Q: What does r2SCAN meta-GGA give for TiNiAl4 (F222)?
A: The lattice constant a is 4.864 Å, the lattice constant b is 8.122 Å, the lattice constant c is 8.985 Å, the density is 4.014 g/cm³ and the mean distance to the nearest neighbour is 2.635 Å.

Q: What does DFT (PBEsol) give for ordered Hf0.5Ti0.5MoN (Pm, No. 6)?
A: The energy of formation is -1.03 eV/atom.

Q: What does r2SCAN meta-GGA give for TaWMo2C4 (P3m1) (at 1.5 GPa)?
A: The lattice constant a is 2.940 Å, the lattice constant c is 11.36 Å, the density is 11.81 g/cm³, the mean distance to the nearest neighbour is 2.196 Å, the shortest distance from W to its first shell of neighbours is 2.180 Å and the longest distance from W to its first shell of neighbours is 2.214 Å.

Task: estimate the r2SCAN+rVV10 result for K2SrTa2O7 (I4/mmm).
Answer: mean electron mass 0.45 m_e

Q: What does optB88-vdW give for LuInCl2Br4 (C2)?
A: The mean electron mass is 0.78 m_e.

Task: estimate the SCAN0 result for AuRhO2 (R-3m, No. 166) (strained +5.4% in shear between [1-100] and [0001]).
Answer: onset of strong absorption (10 per μm) 3.458 eV, reflectance at 589 nm 25.90 %, refractive index at 589 nm 3.073, extinction coefficient at 589 nm 0.000, refractive index at 193 nm 2.365 and extinction coefficient at 193 nm 2.269

Q: What does PET-OMat-S+D3(BJ) (machine-learned potential) give for C6H14Se5 (C2, No. 5) (at 3 GPa)?
A: The volume is 10.4 Å³/atom.

Task: estimate the DFT (PBEsol) result for ordered Hg0.5Mg0.5S (R3m, No. 160) (remark: without LO-TO splitting).
Answer: top optical phonon 329 cm-1